Computed values

transition-state theory on rev-vdW-DF2//r²SCAN+rVV10 (no better than guessing on published processes) run on bare W(110) versus amorphous SiO2 with 4.1 OH per nm², initial uptake of (cyclopentadienyl)trimethoxohafnium after the inhibitor bis(dimethylamino)dimethylsilane (100 Pa; a layer with a one-molecule gap in each cell wherever it stays), precursor at 10 Pa (remark: this method missed its lab check on sticking probabilities; first steps on ideal surfaces, not a film's selectivity; one patch of a glass that a learned potential made; the slab has a lower form; this approach missed its lab check on selectivity; uptake on SiO2 is rough; uptake on W(110) may be too high) finished: log10 of the uptake selectivity for W(110) over SiO₂ (ratio of rates) at 150 °C = 4.9, log10 of the uptake selectivity for W(110) over SiO₂ (ratio of rates) at 250 °C = 5.7